Compound & Case & Theory & Remark & Shift in adsorption energy vs. the clean surface (positive if weaker) [eV] \\
\hline
NH2NH adsorbed on Ru(0001) precovered with 1.3 dmbd per nm² & 1.59 nm² cell, dmbd: 2,3-dimethylbutadiene & optB88-vdW//rev-vdW-DF2 & the same calculation in rev-vdW-DF2 missed its lab check on clean surfaces; the clean surface's cell may differ in width & 0.30 \\